Simulation summary

- Bi2Si3O9 [P63/m], at 600 K: DFT-r2SCAN lattice thermal conductivity 1.6 W m-1 K-1, κL (isotopically pure) 1.6 W m-1 K-1, κL at 100 nm grain size 1.3 W m-1 K-1, phonon thermal diffusivity Dph 0.60 mm²/s, CV/V 2.64 MJ/(m³ K), heat-capacity-weighted mean anharmonic linewidth relative to frequency (%) 5.0
- trigonal ordered Mg0.2Zn0.8Se [#156]: DFT-r2SCAN ordinary refractive index 2.424, index of refraction for c-polarized light 2.413
- monoclinic Ca2GaGeN [#11]: DFT-r2SCAN minimum gallium–nitrogen bond distance d_min 1.88 Å, minimum calcium–nitrogen bond distance d_min 2.32 Å, minimum gallium–germanium bond distance d_min 2.40 Å
- orthorhombic MgSnAsP [#24]: r2SCAN+rVV10 and r2SCAN (remark: signs depend on the cell's orientation) piezoelectric constant e14 0.11 C m⁻², piezoelectric constant e25 0.11 C m⁻², piezoelectric constant e36 0.10 C m⁻²
- orthorhombic SrMg2MoN4 [#31]: DFT-r2SCAN maximum longitudinal piezoelectric coefficient e33* 0.76 C m⁻², maximum longitudinal piezoelectric coefficient d33* 7.3 pC/N, maximum shear piezoelectric coefficient d 17.3 pC/N, hydrostatic piezoelectric strain coefficient (magnitude) 2.0 pC/N, maximum longitudinal piezoelectric voltage coefficient 68.7 mV m/N, largest squared electromechanical coupling coefficient for thickness vibration 3.3 %
- monoclinic ZrVSi2O7 [#5], absolute temperature 300 K: r2SCAN+U phonon thermal conductivity along the a axis 7.4 W m-1 K-1, κL,b 7.3 W m-1 K-1, κL along c 7.7 W m-1 K-1
- PaAs [Fm-3m]: DFT-r2SCAN minimum protactinium–arsenic bond distance d_min 2.89 Å
- hexagonal Na6CoS4 [#186]: DFT-r2SCAN r.m.s. amplitude of thermal vibration of Na along the c-axis at T = 298 K 0.150 Å, u_rms of Na perpendicular to c at 298 K 0.142 Å, r.m.s. amplitude of thermal vibration of Co along the c-axis at T = 298 K 0.110 Å, u_rms of Co perpendicular to c at 298 K 0.104 Å, r.m.s. amplitude of thermal vibration of S along the c-axis at T = 298 K 0.120 Å, u_rms of S perpendicular to c at 298 K 0.116 Å
- monoclinic TaS5 [#11]: HSE06 with spin–orbit coupling Seebeck coefficient α at 300 K without doping -7 uV/K, Seebeck coefficient α at 600 K without doping -12 uV/K, Seebeck coefficient α at 900 K without doping -15 uV/K
- perovskite calcium hafnate, absolute temperature 300 K: DFT-r2SCAN lattice thermal conductivity 4.9 W m-1 K-1, κL (isotopically pure) 4.9 W m-1 K-1, κL at 100 nm grain size 3.5 W m-1 K-1, phonon thermal diffusivity Dph 1.9 mm²/s, CV/V 2.62 MJ/(m³ K), heat-capacity-weighted mean anharmonic linewidth relative to frequency (%) 2.3
- orthorhombic Rb2PO3F (rubidium monofluorophosphate) [#62]: DFT-r2SCAN highest longitudinal-optic (LO) polar mode frequency 1218 cm-1
- monoclinic Tm(OH)2Cl [#11]: r2SCAN+rVV10 (remark: 4f levels left out) energy above the ground-state hull 0.0 meV per atom, calculated density 5.88 g/cm3
- orthorhombic Fr2TlF3 [#63]: DFT-r2SCAN upper limit of the phonon spectrum 354 cm-1, highest longitudinal-optic mode frequency at the Brillouin zone centre 352 cm-1, phonon band centre 101 cm-1, Debye temperature from the mean lattice vibrational frequency 193 K, maximum phonon gap width Δω_max 8 cm-1, vibrational zero-point energy 18.7 meV per atom
- Ba2ZnSi2O7 [C2/c]: DFT-r2SCAN (remark: without LO-TO splitting) top zone-centre optical mode 984 cm-1
- tetragonal In2AlP3 [#119]: DFT-r2SCAN upper limit of the phonon spectrum 435 cm-1, highest longitudinal-optic mode frequency at the Brillouin zone centre 434 cm-1, phonon band centre 238 cm-1, Debye temperature from the mean lattice vibrational frequency 457 K, maximum phonon gap width Δω_max 32 cm-1, vibrational zero-point energy 44.3 meV per atom
- monoclinic ordered RuAs1.5P0.5 [#6], CB electrons: HSE06 with spin–orbit coupling peak relaxation-time-normalized power factor at 300 K 7.8 ×10¹⁰ W/(m K² s), peak relaxation-time-normalized power factor at 600 K 22 ×10¹⁰ W/(m K² s), peak relaxation-time-normalized power factor at 900 K 48 ×10¹⁰ W/(m K² s)
- hexagonal MoNiP [#189]: DFT-r2SCAN ħΩ_p 2.7 eV, Fermi velocity vF (rms) 0.19 ×10⁶ m/s, Allen–Dynes logarithmically averaged phonon energy 23 meV, root-mean-square phonon energy ħω_2 weighted by electron–phonon coupling 28 meV, Eliashberg function moment 2∫ω α²F(ω) dω 610 meV², λ-weighted median phonon energy 22 meV
- orthorhombic BaSrMgAsP [#36], CB electrons: r2SCAN with spin–orbit coupling Seebeck coefficient S at T = 300 K and doping concentration 1e+18 cm⁻³ -404 uV/K, Seebeck coefficient S at T = 300 K and doping concentration 1e+19 cm⁻³ -213 uV/K, Seebeck coefficient S at T = 300 K and doping concentration 1e+20 cm⁻³ -70 uV/K, Seebeck coefficient S at T = 300 K and doping concentration 1e+21 cm⁻³ -31 uV/K
- monoclinic BaSrVS4 [#11]: r2SCAN+U+rVV10 and HSE06 electronic contribution to the dielectric constant 5.17, refractive index (RI) 2.27, birefringence Δn 0.189, reflectance R (hν < Eg) 0.151, electronic polarizability 25.3 Å³ per formula unit, highest longitudinal-optic (LO) polar mode frequency 500 cm-1
- tetragonal Mg2SiSe4 [#121]: r2SCAN+rVV10 and r2SCAN largest squared electromechanical coupling factor for thickness-shear vibration 5.1 %, maximum e31,f of a clamped film 0.30 C m⁻², highest figure of merit for piezoelectric energy harvesting 1.4 GPa
- TiPt8 [I4/mmm]: PBEsol with spin–orbit coupling phonon cutoff energy 30 meV
- monoclinic RbSb2 [#12]: HSE06 with spin–orbit coupling Seebeck coefficient α at 600 K without doping -226 uV/K, Seebeck coefficient α at 900 K without doping -160 uV/K
- double perovskite Sr2LaBiO6: DFT-r2SCAN minimum bismuth–oxygen bond distance d_min 2.11 Å, minimum lanthanum–oxygen bond distance d_min 2.36 Å, minimum strontium–oxygen bond distance d_min 2.51 Å
- Mg3VO4 [Cmmm], at 600 K: r2SCAN+U 50% quantile of the κL-weighted phonon frequency distribution for a 100 nm grain size 197 cm-1, 90% quantile of the κL-weighted phonon frequency distribution for a 100 nm grain size 376 cm-1
- orthorhombic ordered Ba0.2Sr0.8S [#71], p-type transport: HSE06 with spin–orbit coupling Seebeck coefficient S at T = 900 K and doping concentration 1e+18 cm⁻³ 747 uV/K, Seebeck coefficient S at T = 900 K and doping concentration 1e+19 cm⁻³ 549 uV/K, Seebeck coefficient S at T = 900 K and doping concentration 1e+20 cm⁻³ 354 uV/K, Seebeck coefficient S at T = 900 K and doping concentration 1e+21 cm⁻³ 173 uV/K
- rhombohedral Na8SnSi6O18 [#166], CB electrons: r2SCAN with spin–orbit coupling Seebeck coefficient S at T = 300 K and doping concentration 1e+18 cm⁻³ -403 uV/K, Seebeck coefficient S at T = 300 K and doping concentration 1e+19 cm⁻³ -212 uV/K, Seebeck coefficient S at T = 300 K and doping concentration 1e+20 cm⁻³ -68 uV/K
- tetragonal potassium copper fluoride [#140], absolute temperature 300 K: DFT-r2SCAN third-order force as a percentage of the second-order force for classical thermal displacements 24, four-phonon scattering as a percentage of all scattering of heat-carrying phonons 25, percentage contribution of tunneling to thermal conductivity 19
- spinel Y2MgSe4, absolute temperature 600 K: r2SCAN+rVV10 cutoff frequency for 50% of the phonon heat transport 31 cm-1, cutoff frequency for 90% of the phonon heat transport 98 cm-1
- Y2Cu2In [P4/mbm]: DFT-r2SCAN phonon energy at 50% accumulation of the 77 K electrical resistivity 11 meV
- rhombohedral Rb4La3YS8 [#166], absolute temperature 300 K: r2SCAN+rVV10 intragrain lattice thermal conductivity along a for a grain size of 100 nm 2.1 W m-1 K-1, intragranular κ_lat along the b axis (grain size 100 nm) 2.1 W m-1 K-1, c-axis lattice thermal conductivity of a single 100 nm grain 1.4 W m-1 K-1
- SrSb2O4 [C2/m]: r2SCAN+rVV10 Sr-projected mean phonon frequency 140 cm-1, Sb-projected mean phonon frequency 163 cm-1, O-projected mean phonon frequency 399 cm-1
- SmMoO4F [P21/c]: DFT-r2SCAN single-axis rms displacement u_rms (Sm, 298 K) 0.078 Å, single-axis rms displacement u_rms (Mo, 298 K) 0.081 Å, single-axis rms displacement u_rms (O, 298 K) 0.109 Å, single-axis rms displacement u_rms (F, 298 K) 0.118 Å